grain-boundary Co in fcc Ir, S11 (113)[1-10] symmetric tilt boundary (one solute per 0.86 nm² of boundary area) was studied in r²SCAN (remark: not checked against measurements; may not be fully relaxed), where its E(solute at its most stable site on either fracture surface) − E(solute on a substitutional site in bulk Ir) equals -0.36 eV.